First-principles data

(CH7N4)(N2SO2F5) [P-1, #2]
functional: r2SCAN+rVV10
density ρ: 2.14 g cm⁻³
decomposition energy (negative if stable): 402 meV atom⁻¹
cohesive energy per atom: 3.65 eV per atom

LuWO4 [P2/c, #13]
functional: r2SCAN+U+rVV10
shear modulus μ: 78 GPa
Young's modulus E: 204 GPa

Cd4OS3 [Pmn2_1, #31]
functional: HSE06
theoretical Eg (direct): 1.79 eV

kyawthuite (BiSbO4) [C2/c]
functional: AFQMC on cohesion (with the RPA's size correction)
cohesive energy from auxiliary-field quantum Monte Carlo: 4.232 eV per atom
ratio of the correlation contribution to the total cohesive energy: 59 %

(20-1)-oriented As2Cl surface [C2/m, #12]
functional: r2SCAN+rVV10
ionisation energy: 5.31 eV

Mn2InSn [I4mm, #107]
functional: r2SCAN
largest atomic magnetic moment: 3.76 Bohr magnetons
magnetisation μ0M: 0.00 T
absolute spin polarisation at the Fermi level: 1 %
magnetic energy difference ΔE = E_other − EFM (lowest-energy other order): -140 meV per magnetic atom

Li2BeI4 [I-42m, #121]
functional: r2SCAN+rVV10
net magnetic moment μ: 0.00 μB/atom

ScCu4In [F-43m, #216]
functional: r2SCAN
theoretical electronic band gap: 0.00 eV

RaBrCl [Pnma], (001) surface
functional: r2SCAN+rVV10
surface energy γ: 0.31 J m⁻²

Fe3Sn2 [R-3m, #166]
functional: PBEsol
V/N: 15.4 Å³ per atom

KSbS2 [C2/c]
functional: r2SCAN+rVV10
net magnetic moment μ: 0.00 μB/atom

NaBaAlH6 [F-43m, #216]
functional: r2SCAN
mean ΔE for complete H2 loss: 1.05 eV per molecule
relative mass loss Δm/m0 on full H2 removal: 3.13 %

CdAl2O(BO3)2 [R32, #155]
functional: HSE06
theoretical Eg (direct): 5.42 eV

Sb8Se3 [R-3m, #166]
functional: HSE06
theoretical electronic band gap: 0.00 eV

V2PtN [P6_3/mmc, #194]
functional: r2SCAN
incompressibility: 234 GPa

AcN [P63mc]
functional: r2SCANh
heat of formation: -1.30 eV per atom

Rb2Mg2S3 [C2/m, #12]
functional: r2SCAN
heat of formation: -1.55 eV per atom

(10-11)-oriented BaSrNBr surface [R3m, #160]
functional: r2SCAN
surface energy γ: 0.49 J m⁻²

(0001)-oriented Ge4As2Te7 surface [R-3m, #166]
functional: r2SCAN+rVV10
ionisation energy: 4.48 eV

Zr6FeSb2 [P-62m]
functional: r2SCAN+DMFT at 600 K with a fixed double counting, paramagnetic
energy gap from paramagnetic DMFT: 0.0 eV
DMFT mass renormalization: 1.11
γ_DMFT per f.u.: 28.0 mJ/(mol K²)
largest single-axis instantaneous local moment from dynamical mean-field theory: 1.81 Bohr magnetons
largest long-lived local moment along one axis in paramagnetic DMFT: 0.40 Bohr magnetons

(100)-oriented Co4SnS8 surface [F-43m, #216], non-spin-polarized
functional: r2SCAN
surface energy γ: 0.36 J m⁻²

orthorhombic yttrium nickelate perovskite
functional: r2SCAN
largest atomic magnetic moment: 0.94 Bohr magnetons
magnetisation μ0M: 0.22 T
absolute spin polarisation at the Fermi level: 100 %
magnetic energy difference ΔE = E_other − EFM (lowest-energy other order): 43 meV per magnetic atom
observed: YNiO3 (monoclinic perovskite, P21/c): ordered moment = 0.7 μB (for Ni, Ni4+ site of charge-disproportionated structure)

(11-20)-oriented Mg2Rh3Si surface [R-3m, #166]
functional: r2SCAN
surface energy γ: 1.64 J m⁻²

Ti4Os5Al [P4/mmm, #123]
functional: r2SCAN
shear modulus μ: 140 GPa
Young's modulus E: 357 GPa

Mg4PtCu [I422, #97], compare: mixture
functional: PBEsol
volume V from the PBE functional revised for solids (PBEsol): 18.04 Å³ per atom
energy of formation ΔEf (GGA-PBEsol): -0.395 eV per atom

CsDyCdSe3 [Cmcm], (010) surface
functional: r2SCAN+rVV10
surface energy γ: 0.32 J m⁻²

In2Cr3O8 [C2, #5]
functional: HSE06
heat of formation: -1.96 eV per atom

Ti5TaOs4 [R-3m], (01-18) surface
functional: r2SCAN
work function Φ: 3.71 eV

NiMnF6 [R-3, #148]
functional: r2SCAN+U
density ρ: 4.12 g cm⁻³
decomposition energy (negative if stable): -75 meV atom⁻¹

Nb3Si2 [P4/mbm, #127]
functional: r2SCAN
incompressibility: 203 GPa

(201)-oriented Tl-1212 TlSr2CaCu2O7 surface
functional: r2SCAN
surface energy γ: 1.09 J m⁻²

ordered Hf0.25Ti0.75N [Cmmm, #65]
functional: r2SCAN
shear modulus μ: 189 GPa
Young's modulus E: 464 GPa